Calculated properties

Calculations on orthorhombic BaMg₂O₃ (space group #71) with DFT (r2SCAN) yield a crystallographic density D_x of 4.90 g cm⁻³, a formation energy with respect to competing phases of 46 meV atom⁻¹ and an atomization energy per atom of 5.19 eV per atom.
Calculations on trigonal Hg₉Te₇ (space group #156) with DFT (r2SCAN) yield a crystallographic density D_x of 8.09 g cm⁻³, a formation energy with respect to competing phases of 45 meV atom⁻¹, an atomization energy per atom of 1.38 eV per atom and a density of states at the Fermi level of 0.14 per eV per atom.